Computed values

- Cu2ZnSiO4 in Pc: r2SCAN formation energy from the elements -1.6 eV atom⁻¹